First-principles data

## orthorhombic (Pca2_1) HfO2(001) ferroelectric capacitor with Mo(110) electrodes at zero bias, film thickness 4 cation planes, BCC Mo electrodes strained to the film, sharp interfaces, single domain, cubic fluorite reference for P
r²SCAN+rVV10 results
remark: not checked against measurements
principal strain ε_min of the electrode constrained to the film lattice (negative if compressive): 0.3 %
higher principal epitaxial strain of the electrode on the film (tensile positive): 2.1 %

## cubic aluminum (Al) in Fm-3m, Sb_Al at the (111) intrinsic stacking fault
r²SCAN (VASP) results
remark: this method missed its lab check
change in fault energy per 1% of sites, estimated for a dilute random solid solution: -7.1 mJ/m²

## non-crystalline In-Zn oxide of metal composition In:Zn = 1:1, Zn atom (bonded to 4 O at 1.90 to 2.09 Å), defect-free quenched configuration #1
r²SCAN results
remark: such values missed their lab check; a learned potential made the glass; the sign means little, as η is near 1
⁶⁷Zn quadrupolar coupling constant C_Q: -31.0 MHz
η_Q: 0.90

## α-quartz silica, carbon–gallium complex (C_Si–Ga_Si), charge -1, C1 symmetry, local vibrational mode: the 5th highest of 5, in a phonon gap
r²SCAN results
remark: its lab check passed, but had no case like this; may lie within the host's longitudinal optical band
¹²C→¹³C isotope shift of the harmonic frequency for the defect's C atom: -21.5 cm-1

## clean Ru(0001), MoO2Cl2 adsorbed on a full inhibitor layer of trimethoxy(propyl)silane (bound by Si(nPr)(OMe)3 → SiC6H15O3* + ½ H2; 1.9 per nm²), supercell area of 1.57 nm²
transition-state theory on optB88-vdW//r²SCAN+rVV10 results
remark: not checked against measurements; it binds more strongly between the inhibitors; the adsorbed precursor is ionized, so this holds only at about one per cell; with estimated vibrations
activation energy for molecular desorption from the Arrhenius equation at 400 °C: 0.87 eV
log10(k_des/s⁻¹) for molecular desorption at 250 °C: 8.0
log10(k_des/s⁻¹) for molecular desorption at 400 °C: 9.9
log10(k_des/s⁻¹) for molecular desorption at 550 °C: 11.1

## HCOO(ads) on Mo(110), A = 1.12 nm²
rev-vdW-DF2 results
remark: lies above a mixture of thinner and denser layers in rev-vdW-DF2
adlayer energy of formation normalized per adsorbate, 5.3 adsorbates per nm², reference gases H2O, CH4 and H2: -0.03 eV
adlayer energy of formation normalized per adsorbate, 8.9 adsorbates per nm², reference gases H2O, CH4 and H2: 0.53 eV

## gas-phase reaction TiCp2(OMe)2 → TiCp2(OMe) + OMe
PBE0-D3(BJ) results
remark: not checked against measurements
bond dissociation enthalpy (BDE) at 298 K: 257.2 kJ mol⁻¹
entropy change of the reaction at 298 K and 1 bar: 193 J/(mol K)

## Br in place of one Si atom 1.5 Å below the Si-terminated IrSi(011) surface, axes b < a < c
RPBE on rescaled rev-vdW-DF2 geometries results
remark: the same calculation in rev-vdW-DF2 missed its lab check on pure metals; metastable, as the impurity lies over 1 eV lower away from the site
substitution energy of Br for Si (Br referenced to gas-phase HBr minus ½ H2, Si to solid Si): 4.48 eV

## cyclo[C(CH2)CCHCHCH] adsorbed on Al/Sc-terminated Al3Sc(111)
rev-vdW-DF2 results
closest C(ads)–Al(surf) contact: 1.98 angstrom
closest C(ads)–Sc(surf) contact: 2.40 angstrom
longest C-C bond length in the adsorbate: 1.48 angstrom

## reaction MoCp2* + H* → Mo(Cp)* + CpH* on Si-terminated tetragonal MoSi2(112)
harmonic transition-state theory on r²SCAN+rVV10//rev-vdW-DF2 results
remark: the same calculation in rev-vdW-DF2 missed its lab check on barriers; the surface itself rearranges; the saddle is only one stage's, and another may be higher; DFT didn't follow the whole path
log₁₀(k_1/s⁻¹), forward step, per site with θ = 1 for each adsorbed reactant, T = 200 °C: -1.2
log₁₀(k_1/s⁻¹), forward step, per site with θ = 1 for each adsorbed reactant, T = 300 °C: 1.3
log₁₀(k_1/s⁻¹), forward step, per site with θ = 1 for each adsorbed reactant, T = 400 °C: 3.0
log10 of the reverse rate constant in s⁻¹ at 300 °C, per site at unit coverages: -15.9

## Pt on free-standing 1L h-BN with a V_B under +6% biaxial strain (tensile)
r²SCAN+rVV10 results
remark: not checked against measurements; leaving the opening costs more
through-plane migration barrier across the sheet from the landing site: 0.38 eV

## amorphous InGaZnO4 (cooled at 270 K/ps), In atom (neighbours O at 2.14, 2.14, 2.15, 2.18 and 2.24 Å; nearest metal Zn at 3.08 Å; 2.29 Å from the defect) at an O vacancy (charge +1; the missing O was bonded to 2 In, 1 Ga and 1 Zn; nearest metals Ga at 1.9 Å, Zn at 2.0 Å, In at 2.2 Å, In at 2.3 Å and In at 3.7 Å)
LAK on r²SCAN geometries results
remark: not checked against measurements; a learned potential made the glass; it may ionize in a larger cell; the isotropic part lacks core polarization; this form is never the stable one in HSE06
A_iso(¹¹⁵In): 670 MHz
smallest-magnitude principal value of the ¹¹⁵In hyperfine tensor: 657 MHz
principal value of A(¹¹⁵In) with the second-largest magnitude: 659 MHz
largest-magnitude principal value of the ¹¹⁵In hyperfine tensor: 694 MHz

## Co at the coincidence interface of Ru(0001) with N-terminated WC-type TaN(0001), substituting on the most compressed Ru site, one solute atom per 1.01 nm², matched at 16:13 surface cells, rotated by 13.9°, TaN strained by 2.2% and 2.2%
r²SCAN results
remark: not checked against measurements; an idealized interface, with no sites tried inside the TaN
energy of the segregated solute minus that of the solute on a substitutional site in bulk Ru: -0.55 eV

## *Al(CH3)2 + *IrCl(CO)3 → *Al(CH3)2Cl + *Ir(CO)3 on the mixed Al/Ir-terminated IrAl(110) surface
harmonic transition-state theory on rev-vdW-DF2 results
remark: this method missed its lab check on barriers
log₁₀(k_1/s⁻¹), forward step, per site with θ = 1 for each adsorbed reactant, T = 200 °C: 9.2
log₁₀(k_1/s⁻¹), forward step, per site with θ = 1 for each adsorbed reactant, T = 300 °C: 9.9
log₁₀(k_1/s⁻¹), forward step, per site with θ = 1 for each adsorbed reactant, T = 400 °C: 10.4
log10 of the reverse rate constant in s⁻¹ at 300 °C, per site at unit coverages: 2.2

## gaseous MgS, name: magnesium monosulfide
ωB97M-V//ωB97X-D3(BJ) results
positive-ion energy change on relaxing from the neutral's geometry: -0.09 eV
energy change of the anion on relaxation from the neutral geometry: -0.06 eV

## a-Al2O3, reaction Al-O + H2O → Al-OH + H-O of one molecule with one Al-O bond, scission of a representative 1.95 Å bond, with 5 O around the attacked aluminum and 3 Al around the leaving oxygen, whose other bonds lie 98° and 121° from it
PBE0-D3(BJ) on r²SCAN+rVV10 geometries results
remark: barely checked against measurements; a learned potential made the glass; other bonds change too; probably about 0.2 eV too low, to judge by coupled cluster on molecules; the search is unsure in glasses with a metal; includes the molecule's move from another atom, where it may react more easily
ΔE‡ relative to the molecule's lowest minimum beside the bond: 2.20 eV

## a-InGaZnO (In:Ga:Zn = 2:1:3), In atom (bonded to 5 O; to 6 O without the defect; 2.39 Å from the defect) at an O vacancy (charge 0; the missing O was bonded to 2 In and 2 Zn; nearest metals Zn at 1.6 Å, In at 1.7 Å, In at 2.4 Å, Zn at 2.4 Å and Zn at 3.7 Å)
r²SCAN results
remark: such values missed their lab check, which had only other elements; a learned potential made the glass
¹¹⁵In quadrupolar coupling constant C_Q: -139 MHz
η_Q: 0.35

## intermediate in the aqueous cleavage of the Si-N bond of Si(NH2)3-NHSiF3 (a cluster model of silicon nitride) by F⁻, 3 further explicit waters, etchant at 1 mol/L, associative path; at this point: adduct
ωB97M-V/SMD//B3LYP-D4 results
bond order (Wiberg) of the Si–N linkage to the departing fragment: 0.52
partial charge on the central Si from IAO population analysis: 1.76 e
IAO charge on the leaving N: -1.23 e
new-bond Si–F Wiberg index: 0.43

## bare W(110), one impact of a neutral 50 eV Ar atom, incident along the normal, on a line that passes 0.87 Å from W at the top and 0.84 Å from W 2.1 Å below the top, slab at 0 K, depths below the host's highest atom, negative above it
r²SCAN molecular dynamics results
remark: one trajectory, not a mean
depth coordinate of the projectile at time 24 fs: -0.91 angstrom
depth coordinate of the projectile at time 30.2 fs: -0.76 angstrom
depth coordinate of the projectile at time 44.3 fs: -1.35 angstrom
depth coordinate of the projectile at time 56.2 fs: -2.47 angstrom
depth coordinate of the projectile at time 62 fs: -3.03 angstrom
depth coordinate of the projectile at time 73.5 fs: -4.16 angstrom

## the first transition state in the aqueous cleavage of the Sc-N bond of Sc(OH)2(H2O)-NHSc(OH)2(H2O) (a cluster model of ScN) by HF with H3O⁺, 3 further explicit waters, etchant at 1 mol/L, its parts already together, a path on which the metal first binds the new group; at this point: Sc-F forms
B3LYP-D4/C-PCM results
internuclear distance of the scissile Sc–N bond to the leaving group: 2.183 angstrom
magnitude of the imaginary frequency ν‡: 114 cm-1
scandium–fluorine separation along the forming bond: 2.926 angstrom
angle between the forming bond and the leaving-group bond: 93 °

## alpha-cobalt, substitutional hafnium atom (Hf_Co)
RPBE results
remark: this method missed its lab check
formation energy relative to the unstrained crystal at -1.5% hydrostatic volume strain: 173 meV
formation energy relative to the unstrained crystal at +1.5% hydrostatic volume strain: -168 meV
ΔE_f at -2% biaxial strain in the (001) plane: 310 meV
ΔE_f at +2% biaxial strain in the (001) plane: -292 meV
ΔE^f (σ ∥ [100], ε = -1%): 43 meV
ΔE^f (σ ∥ [100], ε = +1%): -42 meV

## cubic zirconium nitride (ZrN) in Fm-3m, cobalt diffusion via vacancies, Zr-site substitutional–vacancy pair, vacancy also on the Zr site
r²SCAN results
net atomic charge of Co from Bader analysis, lowest-energy state: 0.82 e
μ(Co) in the lowest-energy state: 1.98 μB
defect relaxation volume in the ground state: -6.7 Å^3
nearest cobalt-nitrogen separation in the lowest-energy state: 2.22 angstrom

## interstitial oxygen impurity at the 61.9° asymmetrical (1 -5 5)/(-7 -1 1) boundary (Σ = 17) in CoSi2 (fluorite structure), MLIP stability rank 55/77 (rank 1 most stable), solute coverage 0.99 atoms/nm²
r²SCAN results
remark: may depend on the cell's size; without spin, though a magnetic state lies lower
shortest O-Si contact: 1.71 angstrom
net atomic charge of the O solute from Bader analysis: -1.61 e
atomic volume of the O solute (Voronoi): 9.6 Å^3

## gas-phase DEA reaction e⁻ + Si2Cl6 → SiCl3⁻ + SiCl3
PBE0-D3(BJ)//ωB97X-D3(BJ) results
remark: not checked against measurements
thermodynamic threshold energy at 0 K: 0.39 eV